Q: What does RPBE give for In diffusion along the Σ11 (113)[1-10] symmetric tilt grain boundary in fcc Ir (remark: the same calculation in r2SCAN missed its lab check)?
A: The energy of the substitutional In above the most stable state of In there is 0.00 eV and the energy of the pair of substitutional In and a vacancy on Ir sites above the most stable state of In there is 0.51 eV.